First-principles data

According to r2SCAN+rVV10, the reaction La-O + HCl → La-Cl + H-O of one molecule with one La-O bond in a-La2O3 (at one 2.33 Å bond picked for a low transition state, with the attacked La bonded to 5 O, and the leaving O to 3 La at angles of 104° and 141° to the bond) (remark: a learned potential made the glass; other bonds change too; the molecule falls apart with no barrier; the attacked bond doesn't fully break) has a change in zero-point energy on reaction (from the free molecule and the empty glass) of 0.15 eV.

According to r2SCAN+rVV10, the reaction La-O + HCl → La-Cl + H-O of one molecule with one La-O bond in a-LaAlO3 (at one 2.67 Å bond picked as typical, with the attacked La bonded to 7 O, and the leaving O to 1 Al and 3 La at angles of 100°, 102° and 103° to the bond) (remark: a learned potential made the glass; other bonds change too; the molecule falls apart with no barrier; includes a lasting rearrangement of the glass) has a change in zero-point energy on reaction (from the free molecule and the empty glass) of 0.17 eV.

According to r2SCAN+rVV10, the ligand transfer F* + MoO2Cl2 → Cl* + MoO2FCl, which hands Cl to a top La atom (originally bonded to 9 F) on (0001) facet of LaF3 (1.33 nm² cell) (remark: other bonds change too) has a change in zero-point energy from the separated reactants to the separated products of 0.01 eV.

At the r2SCAN+rVV10 level, the etch step (*Ge)2(*SiH)Ge• + Cl2(g) → (*Ge)2(*SiH)GeCl + Cl(g) (the dangling bond taking Cl from Cl2) on Si0.5Ge0.5(100)-(2×1), with one H on each dimer atom (1.22 nm² cell) (remark: one random arrangement of the alloy; other bonds change too; without the halogen atom's spin-orbit coupling) shows a change in zero-point energy from isolated reactants to isolated products of 0.00 eV.